Simulation summary

InGaTe2 [P63mc], sheet, 1 layer
functional: HSE03
computed min. direct gap: 1.998 eV

PdNiGe [P4/nmm, #129]
functional: WC
remark: doubtful: it includes the strain energy of another functional's geometry
formation enthalpy: -0.45 eV/atom